Calculated properties

| formula | space group | case | method | result |
|---|---|---|---|---|
| Ga3SiCN3 | Pmn21 | (120) surface | the study of adsorption in HSE06 (starting from r2SCAN+rVV10's structures) | energy of oxygen adsorption with the Heyd–Scuseria–Ernzerhof (HSE06) functional 0.15 eV; energy of sulfur adsorption with the Heyd–Scuseria–Ernzerhof (HSE06) functional -1.12 eV; E_ads(O) − E_ads(S) (HSE06) 1.264 eV |
| (1 0 0)-oriented orthorhombic tin telluride surface | Pnma | - | the study of adsorption in HSE06 (starting from r2SCAN+rVV10's structures) | energy of oxygen adsorption with the Heyd–Scuseria–Ernzerhof (HSE06) functional 1.93 eV; energy of sulfur adsorption with the Heyd–Scuseria–Ernzerhof (HSE06) functional 1.06 eV; E_ads(O) − E_ads(S) (HSE06) 0.87 eV |
| Th2Ni5Rh5 | Pmmm | (120) surface | the study of adsorption in HSE06 (starting from r2SCAN's structures) | energy of oxygen adsorption with the Heyd–Scuseria–Ernzerhof (HSE06) functional -0.57 eV; energy of nitrogen adsorption with the Heyd–Scuseria–Ernzerhof (HSE06) functional -0.84 eV; E_ads(N) − E_ads(O) (HSE06) -0.262 eV |
| (0 1 1)-oriented orthorhombic BaAl₂Te₂Se₂ surface | Cccm | - | the study of adsorption in HSE06 (starting from r2SCAN+rVV10's structures) | energy of oxygen adsorption with the Heyd–Scuseria–Ernzerhof (HSE06) functional 0.75 eV; energy of sulfur adsorption with the Heyd–Scuseria–Ernzerhof (HSE06) functional -0.08 eV; E_ads(O) − E_ads(S) (HSE06) 0.83 eV |
| (101̄0)-oriented hexagonal La-Ni-Cu compound LaNi₂Cu₃ surface | P6/mmm | - | the study of adsorption in HSE06 (starting from r2SCAN's structures) | energy of oxygen adsorption with the Heyd–Scuseria–Ernzerhof (HSE06) functional -1.79 eV; energy of nitrogen adsorption with the Heyd–Scuseria–Ernzerhof (HSE06) functional -0.69 eV; E_ads(N) − E_ads(O) (HSE06) 1.095 eV |
| (1 0 3)-oriented tetragonal Ta-Mo compound Ta₂Mo surface | I4/mmm | - | the study of adsorption in HSE06 (starting from r2SCAN's structures) | energy of oxygen adsorption with the Heyd–Scuseria–Ernzerhof (HSE06) functional -2.422 eV |
| (1 1 0)-oriented tetragonal La₂GeSe surface | P4/mmm | - | the study of adsorption in HSE06 (starting from r2SCAN+rVV10's structures) | energy of oxygen adsorption with the Heyd–Scuseria–Ernzerhof (HSE06) functional -0.97 eV; energy of sulfur adsorption with the Heyd–Scuseria–Ernzerhof (HSE06) functional -1.89 eV; E_ads(O) − E_ads(S) (HSE06) 0.91 eV |
| (0 0 1)-oriented monoclinic bismuth scandium sulfide BiScS₃ surface | P2₁/m | - | the study of adsorption in HSE06 (starting from r2SCAN+rVV10's structures) | energy of oxygen adsorption with the Heyd–Scuseria–Ernzerhof (HSE06) functional 2.41 eV |
| (0 1 1)-oriented orthorhombic BaGa₂Te₂Se₂ surface | Cccm | - | the study of adsorption in HSE06 (starting from r2SCAN+rVV10's structures) | energy of oxygen adsorption with the Heyd–Scuseria–Ernzerhof (HSE06) functional 1.27 eV; energy of sulfur adsorption with the Heyd–Scuseria–Ernzerhof (HSE06) functional 0.02 eV; E_ads(O) − E_ads(S) (HSE06) 1.25 eV |
| (0 4 1)-oriented orthorhombic yttrium molybdenum boride YMoB₄ surface | Pbam | - | the study of adsorption in HSE06 (starting from r2SCAN's structures) | energy of oxygen adsorption with the Heyd–Scuseria–Ernzerhof (HSE06) functional -1.76 eV; energy of sulfur adsorption with the Heyd–Scuseria–Ernzerhof (HSE06) functional -2.51 eV; E_ads(O) − E_ads(S) (HSE06) 0.757 eV |
| (2 0 1)-oriented orthorhombic scandium titanium nitride Sc₃TiN₄ surface | Cmmm | - | the study of adsorption in HSE06 (starting from r2SCAN's structures) | energy of oxygen adsorption with the Heyd–Scuseria–Ernzerhof (HSE06) functional 0.331 eV |
| (1 1 1)-oriented tetragonal Ni-Cu-Zn compound NiCu₂Zn surface | P4/mmm | - | the study of adsorption in HSE06 (starting from r2SCAN's structures) | energy of oxygen adsorption with the Heyd–Scuseria–Ernzerhof (HSE06) functional 0.99 eV; energy of nitrogen adsorption with the Heyd–Scuseria–Ernzerhof (HSE06) functional 1.42 eV; E_ads(N) − E_ads(O) (HSE06) 0.429 eV |
| beta-WB | Cmcm | (130) surface | the study of adsorption in HSE06 (starting from r2SCAN's structures) | energy of oxygen adsorption with the Heyd–Scuseria–Ernzerhof (HSE06) functional -1.168 eV |
| Ta2Cu | I4/mmm | (103) surface | the study of adsorption in HSE06 (starting from r2SCAN's structures) | energy of oxygen adsorption with the Heyd–Scuseria–Ernzerhof (HSE06) functional -3.186 eV |
| (0 1 0)-oriented monoclinic silver zinc gallium telluride AgZnGaTe₃ surface | Cm | - | the study of adsorption in HSE06 (starting from r2SCAN's structures) | energy of oxygen adsorption with the Heyd–Scuseria–Ernzerhof (HSE06) functional 1.71 eV; energy of sulfur adsorption with the Heyd–Scuseria–Ernzerhof (HSE06) functional 0.53 eV; E_ads(O) − E_ads(S) (HSE06) 1.18 eV |
| (0 1 0)-oriented orthorhombic magnesium zinc selenide MgZn₂Se₃ surface | Imm2 | - | the study of adsorption in HSE06 (starting from r2SCAN+rVV10's structures) | energy of oxygen adsorption with the Heyd–Scuseria–Ernzerhof (HSE06) functional 2.03 eV; energy of sulfur adsorption with the Heyd–Scuseria–Ernzerhof (HSE06) functional 0.95 eV; E_ads(O) − E_ads(S) (HSE06) 1.083 eV |